## 4H-SiC(0001), with one H on each top Si atom, after adsorbing 6.1 HF per nm², 0.98 nm² cell
r2SCAN+rVV10 results
remark: a rebuilt layer, which a real surface needn't reach; from a provisional projection; on the hexagonally stacked one of this polytype's two terraces
initial-state average ICOHP of the back bonds to C left unbroken, for surface Si that gains 1 added H neighbours: -7.13 eV
average Si-C back-bond ICOHP after surface modification (unbroken bonds, surface Si with 1 added H): -7.22 eV